Q: What does WC give for rhombohedral Co3Al2Se6 (space group R3) (120° spin configuration)?
A: The density of states within about 0.4 eV of the Fermi level is 0.696 states/eV per atom, the largest spin moment on one atom is 1.526 μB and the energy relative to the parallel start is -49.53 meV per Co atom.